Computed values

PBE+U run on CoNi₃Mn₄O₁₂ (C2/m, monoclinic) finished: maximum site-projected spin moment = 3.120 μ_B